{"formula": "molybdenite (MoS2)", "sg": "P63/mmc", "case": "W at the Mo position (WMo), 2H polytype, at the measured lattice, charge 0, atom: Mo with 6 S at 2.40 to 2.41 Å, 3.2 Å from the defect", "xc": "PBEsol ΔSCF on r2SCAN geometries", "remark": "such values missed their lab check, which had only other elements", "core-level Mo 3d binding-energy shift (relative to the perfect crystal) [eV]": -0.01}